## Ca₂Zn₄InGa₃ (space group C222, No. 21), Li-for-Zn substitution (site 1 of 3), substitution level 1/12
DFT (r2SCAN) results
substitution energy: 0.19 eV